Task: estimate the RPBE//rev-vdW-DF2 result for Ru(CH₂C(CH)CH₂)(C₆H₆)(a) → Ru(C₆H₆)(a) + CH₂C(CH)CH₂(a) on ruthenium (0001).
Answer: ETS − EIS, with the adsorbed reactant as initial state 0.29 eV

Q: What does optB88-vdW//rev-vdW-DF2 give for the reaction CH* → C* + H* on Al/Ni-terminated NiAl(110) (remark: the same calculation in rev-vdW-DF2 missed its lab check)?
A: The ETS − EIS, with the adsorbed reactant as initial state is 1.20 eV.

Q: What does RPBE//rev-vdW-DF2 give for the reaction CN* → C* + N* on Ni-terminated δ-Ni2Si(100) (axes b < a < c) (remark: the surface itself rearranges; a much lower path may exist)?
A: The ETS − EIS, with the adsorbed reactant as initial state is 3.05 eV.

Q: What does RPBE//rev-vdW-DF2 give for the surface reaction CH₃N_ads → CH₂N_ads + H_ads on single-crystal Cu(111)?
A: The ETS − EIS, with the adsorbed reactant as initial state is 1.25 eV.

Task: estimate the RPBE//rev-vdW-DF2 result for surface decomposition of TaI₅* to TaI₄* + I* on the Al termination of Al₃Ta(110).
Answer: ETS − EIS, with the adsorbed reactant as initial state 0.27 eV and transition-state level on the energy profile, with the gas-phase reactant as zero -0.83 eV

Task: estimate the rev-vdW-DF2 result for the reaction Ti(C2H5)CpCl2* → TiCpCl2* + C2H5* on Al-terminated γ-TiAl(110) (remark: this method missed its lab check; the program warned about an electronic state; the barrier may be far too high, as the path may not begin at the reactant's lowest pose).
Answer: ETS − EIS, with the adsorbed reactant as initial state 1.26 eV

Q: What does r2SCAN+rVV10//rev-vdW-DF2 give for the reaction CHNH* → HCN* + H* on Mo(110) (remark: the same calculation in rev-vdW-DF2 missed its lab check)?
A: The ETS − EIS, with the adsorbed reactant as initial state is 1.13 eV.

Task: estimate the r2SCAN+rVV10//rev-vdW-DF2 result for the surface reaction CH₃NHCH₂_ads → CH₃NHCH_ads + H_ads on single-crystal Ni(111) (remark: the same calculation in rev-vdW-DF2 missed its lab check).
Answer: ETS − EIS, with the adsorbed reactant as initial state 0.60 eV

Q: What does r2SCAN+rVV10//rev-vdW-DF2 give for the surface reaction SiH₄_ads → SiH₃_ads + H_ads on single-crystal W(110) (remark: the same calculation in rev-vdW-DF2 missed its lab check; it probably has a faster way to split)?
A: The ETS − EIS, with the adsorbed reactant as initial state is 0.02 eV and the transition-state level on the energy profile, with the gas-phase reactant as zero is -3.15 eV.

Task: estimate the rev-vdW-DF2 result for the reaction SiCl4* → SiCl3* + Cl* on Si/Ti-terminated C54-TiSi2(131) (axes a < b < c) (remark: this method missed its lab check).
Answer: ETS − EIS, with the adsorbed reactant as initial state 0.11 eV and transition-state level on the energy profile, with the gas-phase reactant as zero -0.69 eV

Q: What does rev-vdW-DF2 give for the reaction Rh(Cp)* → Rh* + (Cp)* on Rh(111) (remark: this method missed its lab check; DFT didn't follow the whole path)?
A: The ETS − EIS, with the adsorbed reactant as initial state is 0.71 eV.

Q: What does rev-vdW-DF2 give for the reaction Co(Me-amd)* → Co(CH3NC(CH3)NCH2)* + H* on Al/Co-terminated CoAl(110) (Me-amd: N,N'-dimethylacetamidinate) (remark: this method missed its lab check)?
A: The ETS − EIS, with the adsorbed reactant as initial state is 0.31 eV.

Q: What does RPBE//rev-vdW-DF2 give for surface decomposition of SiCl₃F* to SiCl₃* + F* on the Si termination of Mo₃Si(110) (remark: DFT didn't follow the whole path; the reactant is unbound in this method, so this means little)?
A: The ETS − EIS, with the adsorbed reactant as initial state is 0.69 eV.

Q: What does rev-vdW-DF2 give for *Mo(NH)(OH)Cl₂ → *Mo(OH)Cl₂ + *NH on β-Mo₂N(001) (Mo/N-terminated) (remark: this method missed its lab check; the program warned about an electronic state)?
A: The ETS − EIS, with the adsorbed reactant as initial state is 1.40 eV.

Q: What does rev-vdW-DF2 give for the dissociation of adsorbed CCN into adsorbed C2 and N on the Ni/Si-terminated NiSi(111) surface (remark: this method missed its lab check)?
A: The ETS − EIS, with the adsorbed reactant as initial state is 1.67 eV.

Task: estimate the rev-vdW-DF2 result for the reaction SiClF3* → SiClF2* + F* on Si-terminated tetragonal MoSi2(112) (remark: this method missed its lab check; only an estimate, as no saddle converged).
Answer: ETS − EIS, with the adsorbed reactant as initial state 0.75 eV and transition-state level on the energy profile, with the gas-phase reactant as zero 0.47 eV

Q: What does optB88-vdW//rev-vdW-DF2 give for the formation of Ta(NH₃)* and (CH₃)₃CN* from Ta((CH₃)₃CN)(NH₃)* on the N-terminated (101̄1) facet of ε-phase TaN (remark: the same calculation in rev-vdW-DF2 missed its lab check; the saddle has no imaginary mode on a rigid slab)?
A: The ETS − EIS, with the adsorbed reactant as initial state is 0.91 eV.

Q: What does rev-vdW-DF2 give for the reaction CH3NC(CH3)NCH2* → CH3CNCH3* + CH2N* on Al/Sc-terminated Al3Sc(111) (remark: this method missed its lab check)?
A: The ETS − EIS, with the adsorbed reactant as initial state is 0.81 eV and the transition-state level on the energy profile, with the gas-phase reactant as zero is -2.28 eV.

Task: estimate the RPBE//rev-vdW-DF2 result for surface decomposition of SiCl₂F₂* to SiClF₂* + Cl* on the Si termination of TaSi₂(101̄2) (remark: the reactant is unbound in this method, so this means little).
Answer: ETS − EIS, with the adsorbed reactant as initial state 0.93 eV

Q: What does RPBE//rev-vdW-DF2 give for the reaction Ti(CH3CH(CH3)OH)(CH3CH(CH3)O)N* → Ti(CH3CH(CH3)O)N* + CH3CH(CH3)OH* on N/Ti-terminated TiN(100)?
A: The ETS − EIS, with the adsorbed reactant as initial state is 0.79 eV.

Q: What does RPBE//rev-vdW-DF2 give for the reaction CH3CH2CH* → CH3CH2C* + H* on Si-terminated NiSi2(111)?
A: The ETS − EIS, with the adsorbed reactant as initial state is 1.52 eV.

Task: estimate the optB88-vdW//rev-vdW-DF2 result for cyclo[C(CH₃)(O)CHCHCHCH]_ad → CH₃C(O)CHCHCHCH_ad on the (211) surface of Ir (remark: the same calculation in rev-vdW-DF2 missed its lab check).
Answer: ETS − EIS, with the adsorbed reactant as initial state 1.06 eV

Q: What does r2SCAN+rVV10//rev-vdW-DF2 give for the dissociation of adsorbed CHCHCHC into adsorbed CCHCHC and H on the Al/Ir-terminated IrAl(110) surface (remark: the same calculation in rev-vdW-DF2 missed its lab check)?
A: The ETS − EIS, with the adsorbed reactant as initial state is 0.28 eV.

Q: What does optB88-vdW//rev-vdW-DF2 give for the reaction Ti(C2H4)Cl3* → TiCl3* + C2H4* on Al-terminated Al3Ti(110) (remark: the same calculation in rev-vdW-DF2 missed its lab check)?
A: The ETS − EIS, with the adsorbed reactant as initial state is 0.57 eV.

Task: estimate the rev-vdW-DF2 result for SiClN(CH₃)₂* → N(CH₃)₂* + SiCl* over the Si-terminated (011) facet of PtSi (b < a < c) (remark: this method missed its lab check).
Answer: ETS − EIS, with the adsorbed reactant as initial state 0.55 eV

Task: estimate the RPBE//rev-vdW-DF2 result for the reaction Co(acac)* → Co(CH3C(O)CHC(CH2)O)* + H* on Si-terminated CoSi2(111) (acac: acetylacetonate).
Answer: ETS − EIS, with the adsorbed reactant as initial state 1.28 eV

Task: estimate the rev-vdW-DF2 result for the decomposition of adsorbed PH to H and P adatoms over Ru/Si-terminated RuSi(110) (CsCl prototype) (remark: this method missed its lab check).
Answer: ETS − EIS, with the adsorbed reactant as initial state 0.01 eV

Q: What does r2SCAN+rVV10//rev-vdW-DF2 give for the splitting of Al(CH₃)₂Cl₂* into Al(CH₃)Cl₂* and CH₃* on the RuAl(100) surface with aluminum as the outermost layer (remark: the same calculation in rev-vdW-DF2 missed its lab check)?
A: The ETS − EIS, with the adsorbed reactant as initial state is 0.55 eV.

Task: estimate the rev-vdW-DF2 result for the reaction Cu(acac)2* → Cu(acac)* + acac* on Al-terminated θ-CuAl2(001) precovered with 5.5 CH3 per nm² (1.83 nm² cell, acac: acetylacetonate) (remark: this method missed its lab check on clean surfaces' barriers; a bond is so stretched that an adsorbate may be little more than its pieces; the layer rearranges into a higher form than its reference, and a lower one may exist; the saddle has no imaginary mode on a rigid slab; the surface itself rearranges).
Answer: ETS − EIS, with the adsorbed reactant as initial state 0.52 eV

Q: What does r2SCAN+rVV10//rev-vdW-DF2 give for scission of SiHCl₃* into SiCl₃* and H* on Si-terminated MnP-type RhSi(011) (cell axes ordered b < a < c) (remark: the same calculation in rev-vdW-DF2 missed its lab check)?
A: The ETS − EIS, with the adsorbed reactant as initial state is 0.04 eV and the transition-state level on the energy profile, with the gas-phase reactant as zero is -0.51 eV.

Q: What does optB88-vdW//rev-vdW-DF2 give for chlorine transfer from adsorbed Al(N(CH₃)₂)Cl to the Al/Rh-terminated RhAl(110) surface leaving adsorbed Al(N(CH₃)₂) (remark: the same calculation in rev-vdW-DF2 missed its lab check)?
A: The ETS − EIS, with the adsorbed reactant as initial state is 0.72 eV.

Q: What does r2SCAN+rVV10//rev-vdW-DF2 give for the decomposition step of surface-bound cyclic CH(SiCl)CHCHCHCH to cyclic CH(Si)CHCHCHCH plus adsorbed Cl on Co/Si-terminated CoSi(100) (remark: the same calculation in rev-vdW-DF2 missed its lab check; the saddle has no imaginary mode on a rigid slab; the saddle is mainly another motion than the bond's breaking; the slab's lower magnetic state isn't used)?
A: The ETS − EIS, with the adsorbed reactant as initial state is 0.57 eV.